DFT results

Task: estimate the GGA-PBEsol result for cubic double perovskite strontium nickel molybdate (+1% biaxial strain in the (001) plane).
Answer: theoretical density 5.860 g/cm³, average nearest-neighbour interatomic distance 2.089 Å, shortest bond length from Sr to its first coordination sphere 2.766 Å, longest Sr–neighbour distance in the first coordination sphere 2.790 Å and strain perpendicular to the (001) plane -0.796 %

Q: What does rev-vdW-DF2 give for Mn2PBr (P-6m2, hexagonal)?
A: The theoretical density is 4.335 g/cm³, the average nearest-neighbour interatomic distance is 2.312 Å, the lattice parameter a is 3.854 Å, the cell length c is 19.73 Å and the average distance from the Mn site to its first coordination shell is 2.324 Å.

Task: estimate the DFT-LDA result for Mg2Zn3SeTe4 (Imm2).
Answer: theoretical density 4.972 g/cm³, average nearest-neighbour interatomic distance 2.602 Å, lattice parameter a 4.272 Å, unit cell dimension b 4.292 Å, cell length c 30.38 Å and Mg-site bond length averaged over the 4 nearest neighbours 2.691 Å

Task: estimate the GGA-PBEsol result for Cr2WHfN4 (P3m1, trigonal) (remark: doubtful).
Answer: theoretical density 11.60 g/cm³, average nearest-neighbour interatomic distance 2.082 Å, lattice parameter a 2.811 Å, cell length c 21.87 Å and Hf-site bond length averaged over the 6 nearest neighbours 2.282 Å

Task: estimate the GGA-PBE result for Cs5AgSe3 (P-62m, hexagonal).
Answer: theoretical density 3.898 g/cm³, average nearest-neighbour interatomic distance 3.203 Å, lattice parameter a 9.633 Å, cell length c 5.351 Å and average distance from the Cs site to its first coordination shell 3.677 Å

Task: estimate the GGA-PBE result for Ni5CuSb2 (Amm2, orthorhombic).
Answer: theoretical density 9.376 g/cm³, average nearest-neighbour interatomic distance 2.573 Å, lattice parameter a 4.280 Å, unit cell dimension b 5.384 Å, cell length c 9.230 Å and Sb-site bond length averaged over the 12 nearest neighbours 2.675 Å

Q: What does r²SCAN give for ZrGeSi2O8 (P3, trigonal)?
A: The theoretical density is 2.577 g/cm³, the average nearest-neighbour interatomic distance is 1.653 Å, the lattice parameter a is 5.278 Å, the cell length c is 9.294 Å and the Zr-site bond length averaged over the 4 nearest neighbours is 1.952 Å.

Task: estimate the r²SCAN result for GeSi7C8 (P3m1, trigonal).
Answer: theoretical density 3.602 g/cm³, average nearest-neighbour interatomic distance 1.892 Å, lattice parameter a 3.096 Å, cell length c 20.29 Å and Ge-site bond length averaged over the 4 nearest neighbours 1.938 Å

Q: What does GGA-PBEsol give for Sc2GaAl2Sb5 (Imm2, orthorhombic)?
A: The theoretical density is 4.381 g/cm³, the average nearest-neighbour interatomic distance is 2.694 Å, the lattice parameter a is 4.380 Å, the unit cell dimension b is 23.04 Å, the cell length c is 6.177 Å and the Sb-site bond length averaged over the 4 nearest neighbours is 2.733 Å.

Q: What does r²SCAN give for HfO2 (hafnia) (P4_2/nmc, tetragonal)?
A: The theoretical density is 10.65 g/cm³, the average nearest-neighbour interatomic distance is 2.051 Å, the lattice parameter a is 3.561 Å, the cell length c is 5.174 Å and the smallest separation between any hafnium atom and another atom is 2.051 Å.
As measured, HfO2 (phase not stated) has a density of 10.2 g/cm³.

Task: estimate the GGA-PBEsol result for La2ScInO6 (Fm-3m).
Answer: theoretical density 6.581 g/cm³, average nearest-neighbour interatomic distance 2.185 Å, lattice parameter a 8.136 Å and In-site bond length averaged over the 6 nearest neighbours 2.063 Å

Task: estimate the r²SCAN result for WZrSiGe (Pmm2).
Answer: theoretical density 9.195 g/cm³, average nearest-neighbour interatomic distance 2.559 Å, lattice parameter a 3.516 Å, unit cell dimension b 7.825 Å, cell length c 4.933 Å and Zr-site bond length averaged over the 12 nearest neighbours 2.975 Å